First-principles data

N₂ interstitial in amorphous InGaZnO₄, Fermi level at the CBM, referenced to gas-phase N₂ by HSE06 (relaxed in HSE06) (remark: a learned potential made the glass; not checked against measurements; without dispersion) => standard deviation over sites beside voids of the formation energy (charge 0) 0.53 eV
an interstitial O2 molecule in amorphous In-Ga-Zn oxide (In:Ga:Zn = 2:1:1), Fermi level at the conduction band minimum, against O2 gas by HSE06 (relaxed in HSE06) (remark: a learned potential made the glass; not checked against measurements, and a related check on crystals missed; without dispersion) => standard deviation over sites beside voids of the formation energy (charge 0) 0.56 eV, standard deviation over sites beside voids of the formation energy (charge -1) 0.31 eV, standard deviation over sites beside voids of the formation energy (charge -2) 0.31 eV